Compound, System, Functional, Remark, Result
α-cristobalite SiO₂(101) surface with 4.9 single silanol groups per nm², "C atom (in C4H10O2Sb; bonded to 3 H and C; one of 2 alike) of the adsorbed product of the step O-H* + Sb(OEt)3 → O-Sb(OEt)2* + EtOH, surface concentration Γ = 0.61 nm⁻²", PBEsol ΔSCF on r2SCAN+rVV10 geometries, "not checked against measurements; the product may have lower forms; less sure, as electrons probably drifted into a level that the hole pulls down", core-level C 1s binding-energy shift (relative to C bonded to 3 H and C in gaseous Sb(OEt)3) -0.41 eV
SiH₃SiH₂ adsorbate on a tetragonal WSi₂(112) slab with Si termination and a pre-existing O adlayer of 12.9 atoms nm⁻², slab area 1.24 × 10⁻¹⁴ cm² per cell, RPBE//rev-vdW-DF2, the same calculation in rev-vdW-DF2 missed its lab check on clean surfaces; the surface itself rearranges; may include a further rebuilding of the surface, ΔE_f [SiH₄(g)/H₂(g) reference] 0.57 eV; change in E_ads with respect to the pristine surface (positive = less strongly bound) 0.98 eV
2H-moly disulfide, "complex formed by chlorine substituting for sulfur and oxygen substituting for sulfur (Cl_S–O_S), 2H polytype, at the measured lattice, charge 0, Cs symmetry, local vibrational mode: the highest of 3, mainly a stretch of Mo-O", r2SCAN, -, vibrational frequency in the harmonic approximation 521 cm⁻¹; harmonic LVM frequency with the defect's ¹⁶O replaced by ¹⁸O 498 cm⁻¹
the reaction Hf(N(CH3)2)3(NH3)* → Hf(HN(CH3)2)(N(CH3)2)2(NH2)* on Hf/N-terminated HfN(100), -, r2SCAN+rVV10//rev-vdW-DF2, this method puts whole depositions too far uphill, energy of reaction with all species adsorbed separately -0.76 eV
"H-containing amorphous SiOCN (11 at.% H, simulated as Si₄₀O₄₀N₁₈C₁₀H₁₄)", "reaction Si-C + HBr → Si-Br + H-C of one molecule with one Si-C bond, one bond chosen as representative, 1.84 Å long, coordination 1 O + 3 C at the attacked Si and 2 H + 2 Si at the leaving C, angles to the bond at that C 105°, 109°, 114°", r2SCAN on r2SCAN+rVV10 geometries, "barely checked against measurements; the glass is a bond-switching model; probably about 0.2 eV too low, to judge by coupled cluster on molecules; the highest of 2 saddles; a higher saddle may lie on the way", E(TS) − E(free molecule) − E(empty glass) 2.79 eV; activation energy relative to the molecule's lowest-energy state next to the bond 3.07 eV
wurtzite gallium mononitride, "complex formed by iron substituting for gallium and interstitial nitrogen (Fe_Ga–Nᵢ), charge +2, spin 2, about C1 symmetry, nucleus: Ga with 4 N at 1.94 to 1.97 Å, 3.26 Å from the atom with the most spin", PBEsol on HSE06 geometries, may be spin-contaminated, spin density integrated over the atom's Voronoi cell 0.014 electrons
bare In0.5Ga0.5As(110), "etch step *GaBr2 + Br2(g) → *GaBr2-Br + Br (on 1 As), where Br is shared with In (Br2 splitting its Br-Br bond; once the site has reacted with 2 Br2), 1.46 nm² cell", r2SCAN+rVV10, not checked against measurements; a barrierless path may exist; a higher saddle may lie on the way; a lower path may exist; the alloy is an ordered stand-in; the reference surface relaxed to a lower form; the saddle covers only a later part of the step; the saddle covers only part of the step, reverse barrier 0.21 eV
fifth transition state in the aqueous cleavage of the Hf-O bond of Hf(OH)3-OHf(OH)3 (a cluster model of HfO2) by H3PO4, "no further explicit waters, etchant at 1 mol/L, a path on which the metal first binds the new group; at this point: Hf-O breaks", B3LYP-D4/C-PCM, -, length of the Hf–O bond to the leaving group 3.108 Å; imaginary frequency (absolute value) 104 cm⁻¹
zinc-blende boron nitride, "titanium substituting for boron (Ti_B), charge 0, spin 1/2, about D2d symmetry, nucleus: B with 4 N at 1.56 Å, 3.62 Å from the atom with the most spin, mean of 2 alike", r2SCAN on HSE06 geometries, -, ¹¹B nuclear quadrupole coupling eQV_zz/h -0.05 MHz; spin density integrated over the atom's Voronoi cell 0.000 electrons
Ge(111):Br with one Br per top Ge, "etch step F2(g) → 2 F (together on the site's own Ge), with the surface's Ge-Ge (the named bond) and Ge-Ge (the named bond) parted, which frees GeBr2F2 (the first reaction of F2 near the Ge-Ge back bond of (*Ge)2GeBr2; once the site has reacted with 1 Br2), periodic surface cell, 1.25 nm² in area", rev-vdW-DF2//r2SCAN+rVV10, not checked against measurements; an adsorbed atom starts beneath the surface; includes the strain of a crowded layer, reaction energy ΔE_r from the isolated reactants to the product -7.87 eV
F substituting for Te in free-standing monolayer GaTe, -, rev-vdW-DF2, such values missed their lab check, (+/0) defect level above the top of the valence band 0.70 eV; (+/0) defect level below the bottom of the conduction band 0.75 eV; (+1/0) charge transition level relative to the vacuum level -4.80 eV
"Mo(110), with half a layer of O in threefold hollows (2×1)", "O atom (in C13H17HfO; bonded to C and Hf, and to Mo of the surface) of reacted Hf(MeCp)2Me(OMe) (split into C13H17HfO (on Mo and O) and CH3 (on Mo)), coverage 0.55 per nm²", r2SCAN+rVV10, other products may be lower, interatomic distance between bonded O and C atoms 1.42 Å; interatomic distance between bonded O and Hf atoms 2.07 Å; O–Mo bond length to the surface 2.34 Å; perpendicular height above the outermost heavy atom of the adsorbate-free substrate 1.3 Å